Calculated properties

When the Cu-F pair (Cu on Mo's site and F off-centre on a vacant Mo site) in Mo (space group Im-3m) (108-site supercell, 3.72 Å apart, on lattice sites 4.46 Å apart, sharing 3 host neighbours, F beside 5 Mo) is calculated with r²SCAN, the closest F-Mo contact is 2.19 angstrom and the off-centre shift of fluorine relative to its lattice site is 1.06 angstrom.